{"formula": "Pd2Si", "sg": "P-62m", "case": "Zr on Si's site, the lowest of the inequivalent sites", "xc": "DFT-r2SCAN", "QTAIM atomic charge q(Zr) [e]": 1.78, "μ(Zr) [μB]": 0, "trace of the relaxation volume tensor [Å3]": 12.4, "nearest Zr–Pd separation [Å]": 2.62, "nearest Zr–Si separation [Å]": 3.09}
{"formula": "hexagonal boron nitride", "case": "nitrogen vacancy adjacent to beryllium on the boron site, at the measured lattice, charge -1, spin 1/2, about C2v symmetry, nucleus: N with 3 B at 1.44 to 1.45 Å, 4.09 Å from the atom with the most spin, mean of 2 alike", "xc": "DFT-HSE06", "principal component of A(¹⁴N) with the smallest absolute value [MHz]": 1.09, "¹⁴N principal hyperfine coupling constant (middle by magnitude) [MHz]": 1.11, "largest-magnitude principal component of the nitrogen-14 hyperfine interaction [MHz]": 2.31, "core-polarization correction to the ¹⁴N Fermi-contact hyperfine coupling [MHz]": -0.32}
{"formula": "monoclinic hafnium dioxide", "case": "niobium on the hafnium site adjacent to barium on the hafnium site, charge 0, spin 1/2, about C1 symmetry, nucleus: O with 1 O at 2.04 Å and 4 Hf at 2.13 to 2.77 Å, with the most spin", "xc": "r²SCAN on HSE06 geometries", "remark": "this charge is never the stable one", "e²qQ/h for ¹⁷O [MHz]": -6.98, "site spin magnetisation (Voronoi-cell integration) [electrons]": 0.511}
{"formula": "cleavage of the Ge-Ge linkage in Ge(OGeH3)(GeH3)2-GeH3, a cluster model of Ge beneath its native oxide, by aqueous HF2⁻", "case": "reactants plus 3 explicit H2O, etchant conc. 1 M, direct non-adduct route", "xc": "ωB97M-V/SMD//B3LYP-D4", "remark": "this method missed its lab check; ωB97M-V's barriers for Ge and SiGe are far above those from measured etch rates", "overall free-energy barrier ΔG‡ (25 °C, largest climb from the reactants or any earlier minimum) [kJ/mol]": 122.7, "common logarithm of the transition-state theory (TST) rate per bond per second in 1 molar etchant at 25 °C": -8.7, "log_10 of the per-bond second-order Eyring rate constant (M⁻¹ s⁻¹) at 25 °C in the dilute limit": -8.7}
{"formula": "beta-Ga2O3", "sg": "C2/m", "case": "Mg on Ga's site next to interstitial Ga, charge 0, on the Ga site with 6 O at 1.94 to 2.08 Å", "xc": "DFT-r2SCAN", "q_Bader(O) for one atom 3.0 Å from the defect center [e]": -1.30, "mean net Bader charge of 2 gallium atoms located 3.1 Å from the center of the defect (algebraically lower of 2 site types there) [e]": 1.89, "Bader charge of one Ga atom 3.1 Å from the defect center (higher value of the 2 types at that distance) [e]": 2.00, "q_Bader(Ga) for one atom 3.2 Å from the defect center [e]": 2.00, "q_Bader(Ga) for one atom 3.3 Å from the defect center [e]": 1.98, "q_Bader(O) for one atom 4.3 Å from the defect center [e]": -1.31}
{"formula": "initially bare HfN(100), after adsorbing 19.6 F per nm²", "case": "removal of one surface atom as NF3(g), 0.81 nm² cell", "xc": "rev-vdW-DF2//r²SCAN+rVV10", "remark": "not checked against measurements; a rebuilt layer, which a real surface needn't reach; an upper bound; the slab may be too thin", "E_removal (easiest site found, any ligands from the surface) [eV]": 16.17}
{"formula": "the aqueous cleavage of the Si-H bond of SiF3-H by NH2O⁻", "case": "3 further explicit waters, etchant at 1 mol/L, associative path", "xc": "LC-ωPBE-D3(BJ)/SMD//B3LYP-D4", "remark": "this method missed its lab check", "Gibbs energy of the fourth transition state relative to the separated reactants (Si-H breaks and H transfer, 25 °C) [kJ/mol]": -38.9, "Gibbs free energy change from the separated reactants to the product complex at 25 °C [kJ/mol]": -151.6}
{"formula": "alpha-Al2O3", "sg": "R-3c", "case": "Pt on Al's site, net spin 0 μB at charge +1 and 1 μB at charge 0", "xc": "DD-r²SCAN", "remark": "such values missed their lab check", "PL band width W(0 K) for electron capture by the +1 state [eV]": 0.87, "photoluminescence linewidth at 0 K for recombination of a valence-band hole with the defect in charge state 0 [eV]": 0.80}